Calculated properties

crystal & system & theory & remark & E_seg at the most stable segregation site, relative to a substitutional site in bulk NiAl (negative if bound) [eV] \\
\hline
Mo substituting for Ni at the Σ3 (112)[1-10] symmetric tilt grain boundary in NiAl with the CsCl structure & one segregated atom for every 0.80 nm² of boundary & PBEsol & not checked against measurements & -0.45 \\